Ni4V3Si4 (Immm, #71) by LDA => average DOS within approximately ±0.4 eV of the Fermi level 0.863 states/eV per atom
GaNi4Zr (F-43m, #216), neutral zirconium-site vacancy, cell size N_atoms = 24 by OFR2 => average DOS within approximately ±0.4 eV of the Fermi level 0.798 states/eV per atom
Fe5Al8 (I-43m), Tl substituting for Al (12-fold site), 1 in 16 by PBEsol => average DOS within approximately ±0.4 eV of the Fermi level 0.540 states/eV per atom, spin polarization around the Fermi energy -50.27 %, total magnetization of the cell 14.92 Bohr magnetons, maximum site-projected spin moment 1.827 Bohr magnetons
Fe2CoPt (I-4m2), neutral Co-on-Pt antisite, 36-atom cell by PBEsol => average DOS within approximately ±0.4 eV of the Fermi level 1.089 states/eV per atom, spin polarization around the Fermi energy -36.15 %, total magnetization of the cell 66.75 Bohr magnetons, maximum site-projected spin moment 2.745 Bohr magnetons
Zn3AuIr2 (Cmmm, #65), neutral gold-on-iridium antisite, cell size N_atoms = 24 by HSE06 => average DOS within approximately ±0.4 eV of the Fermi level 0.180 states/eV per atom
Sc3Ag4Ge2 (P31m), neutral Ag-on-Sc antisite, 27-atom cell by PBEsol => average DOS within approximately ±0.4 eV of the Fermi level 0.509 states/eV per atom
Zn12CuAg3 (P4/mmm, #123), mercury atom occupying a silver lattice site (site 2 of 2), dopant: Hg, 8.33% by r2SCAN => average DOS within approximately ±0.4 eV of the Fermi level 0.253 states/eV per atom
Ni2Ge (P63/mmc, #194), bismuth atom occupying a germanium lattice site, sublattice concentration 1/12 by LDA => average DOS within approximately ±0.4 eV of the Fermi level 0.592 states/eV per atom
InNi2Pu2 (P4/mbm, #127), neutral plutonium-on-indium antisite, cell size N_atoms = 30 by PBEsol (remark: not the ground state) => average DOS within approximately ±0.4 eV of the Fermi level 2.811 states/eV per atom, spin polarization around the Fermi energy 78.47 %, total magnetization of the cell 67.93 Bohr magnetons, maximum site-projected spin moment 4.945 Bohr magnetons
Cu2Ca3O5 (Immm, #71), fluorine atom occupying an oxygen lattice site (site 3 of 3), dopant: F, 10% by r2SCAN (remark: doubtful: the average over energy may be far from the value at the Fermi level itself, and can even change the other way) => average DOS within approximately ±0.4 eV of the Fermi level 0.179 states/eV per atom
GaZn2AuBa (Fmm2, #42) by HISS => average DOS within approximately ±0.4 eV of the Fermi level 0.398 states/eV per atom
Ga4Zn3PdBa2 (P-4m2, #115), neutral gallium-site vacancy (site 1 of 3), cell size N_atoms = 30 by HSE06 => average DOS within approximately ±0.4 eV of the Fermi level 0.395 states/eV per atom
PtNbGe (Pnma, #62) by r2SCAN => average DOS within approximately ±0.4 eV of the Fermi level 0.555 states/eV per atom
Heusler AlRu2Nb by mBEEF => average DOS within approximately ±0.4 eV of the Fermi level 0.064 states/eV per atom
Si2CGe (Cmm2, #35), neutral germanium-site vacancy (site 2 of 2), cell size N_atoms = 32 by r2SCAN => average DOS within approximately ±0.4 eV of the Fermi level 0.129 states/eV per atom
Au4Sr2Ge3Sb (C222, #21) by PBEsol => average DOS within approximately ±0.4 eV of the Fermi level 0.373 states/eV per atom